DFT results

r²SCAN with HSE06's edges gives titanium niobium carbide (Ti5NbC3) (C2/m) an n-type Schottky barrier height on GaN(10−10) (r2SCAN with HSE06 band edges) of 1.56 eV and a p-type Schottky barrier height on GaN(10−10) (r2SCAN with HSE06 band edges) of 1.64 eV.
r²SCAN with HSE06's edges predicts that erbium magnesium silicide (Er2MgSi2) (P4/mbm) (remark: 4f levels left out) has an n-type Schottky barrier height on GaN(10−10) (r2SCAN with HSE06 band edges) of 1.54 eV and a p-type Schottky barrier height on GaN(10−10) (r2SCAN with HSE06 band edges) of 1.66 eV.
r²SCAN with HSE06's edges gives zirconium silicide (Zr2Si) (I4/mcm) (partner: GaN(10-10), face: (1 0 0)) an n-type Schottky barrier height on GaN(10−10) (r2SCAN with HSE06 band edges) of 0.72 eV and a p-type Schottky barrier height on GaN(10−10) (r2SCAN with HSE06 band edges) of 2.48 eV.